{"compound": "cubic LiZrCoSi", "space_group": "P-43m", "method": "MACE-MPA-0 (machine-learned potential)", "K_0 [GPa]": 130}
{"compound": "Mn3In2Si", "space_group": "Cmmm", "method": "OFR2", "remark": "doubtful: the cells may differ in a second way, such as a distortion that only some of them made, so their differences needn't come from the stated change", "largest local spin magnetic moment μ_spin [μB]": 3.015}
{"compound": "trigonal Al4TeSe2S", "space_group": "P3m1", "method": "r²SCAN+D3(BJ)", "enthalpy of formation [eV/atom]": -0.73}
{"compound": "monoclinic Cr4CP3", "space_group": "C2", "system": "at p = 4 GPa", "method": "DFT-PBEsol", "V/N [Å³ per atom]": 10.5}
{"compound": "SnGeSTe", "space_group": "Pm", "system": "+3% uniaxial strain along [010]", "method": "r²SCAN+rVV10", "calculated bandgap energy [eV]": 0.65}
{"compound": "tetragonal Fe2AgGa3", "space_group": "P4/mmm", "system": "treated as non-magnetic", "method": "DFT-PBEsol", "V/N [Å³ per atom]": 13.1}
{"compound": "orthorhombic CaCuO2", "space_group": "Cmmm", "method": "vdW-DF-cx", "V/N [Å³ per atom]": 11.7}
{"compound": "tetragonal CdHg3Te4", "space_group": "I-42m", "system": "+2% equibiaxial strain in (100)", "method": "Stillinger-Weber (force field)", "V/N [Å³ per atom]": 34.3}
{"compound": "SrAl6Zn4", "space_group": "P-6m2", "method": "r²SCAN+rVV10+SOC", "remark": "doubtful", "DOS within ~0.4 eV of E_F [states/eV per atom]": 0.336}
{"compound": "Hf4TlGaN2", "space_group": "P-6m2", "method": "DFT-r2SCAN", "DOS within ~0.2 eV of E_F [states/eV per atom]": 0.288}
{"compound": "Tc3Si2Te6", "space_group": "P-31c", "system": "on the lattice of Mn3Si2Te6", "method": "MS0", "remark": "doubtful: a missing or small moment may come from starting with too little spin, or none", "DOS within ~0.4 eV of E_F [states/eV per atom]": 0.529}
{"compound": "monoclinic SnSi3S8", "space_group": "C2", "system": "lattice fixed to that of SnSi3Se8", "method": "PBEsol+D3(BJ)", "calculated smallest valence-to-conduction band gap at the same k-point [eV]": 2.306}
{"compound": "cubic Sr3CaSe4", "space_group": "Pm-3m", "system": "[110]–[001] shear strain: +1.12%", "method": "HSE06@PBE", "calculated bandgap energy [eV]": 3.06}
{"compound": "monoclinic TiV3O8", "space_group": "Pm", "system": "[100]–[010] shear strain: +1.2%", "method": "DFT-r2SCAN", "⟨d_NN⟩ [Å]": 1.774, "d_min(V–first shell) [Å]": 1.681, "longest V bond length in the first coordination shell [Å]": 1.939}
{"compound": "orthorhombic TaCoPtAl5", "space_group": "Pmm2", "method": "EAM (force field)", "remark": "doubtful: it relaxed to a cell whose proportions differ from the given one's by over 8%", "V/N [Å³ per atom]": 15.5}
{"compound": "orthorhombic LaPd", "space_group": "Pnma", "method": "DFT-PBEsol", "remark": "doubtful", "enthalpy of formation [eV/atom]": -0.77, "experiment": "LaPd (Cmcm): formation enthalpy = -150 kJ/mol (298 K, high temperature calorimetry)"}
{"compound": "Zn4O3Se", "space_group": "I-42m", "method": "WC", "remark": "doubtful: it includes the strain energy of another functional's geometry", "enthalpy of formation [eV/atom]": -1.17}
{"compound": "monoclinic InB3P4", "space_group": "Cm", "method": "MS1", "enthalpy of formation [eV/atom]": 0.03}
{"compound": "CaPdPO6", "space_group": "P312", "system": "-1.2% biaxial strain in the (0001) plane", "method": "DFT-PBEsol", "V/N [Å³ per atom]": 11.2}
{"compound": "Ag6AsPTe8", "space_group": "Pm", "method": "DFT-r2SCAN", "V/N [Å³ per atom]": 30.9}
{"compound": "NbWRu2Co2", "space_group": "Imm2", "method": "DFT-HSE06", "DOS within ~0.2 eV of E_F [states/eV per atom]": 0.515, "spin polarisation in the vicinity of the Fermi level [%]": 1.06, "largest local spin magnetic moment μ_spin [μB]": 2.160}
{"compound": "trigonal Ca2CoI6", "space_group": "P-31m", "system": "at p = 1 GPa", "method": "r²SCAN+rVV10", "cell length a [Å]": 7.426, "unit-cell parameter c [Å]": 6.722, "ρ [g/cc]": 4.659, "⟨d_NN⟩ [Å]": 2.895, "average distance from the Co site to its 6 nearest neighbors [Å]": 2.841}
{"compound": "orthorhombic Ni2Co3Ga", "space_group": "Cmmm", "method": "DFT-PBEsol", "ρ [g/cc]": 9.213, "⟨d_NN⟩ [Å]": 2.425, "cell length a [Å]": 3.455, "cell parameter along the b axis [Å]": 10.49, "unit-cell parameter c [Å]": 3.619, "average distance from the Ni site to its 8 nearest neighbors [Å]": 2.460}
{"compound": "orthorhombic CaIrGaSn", "space_group": "Cmc2_1", "system": "at p = 2 GPa", "method": "PET-OMat-S (machine-learned potential)", "V/N [Å³ per atom]": 20.6}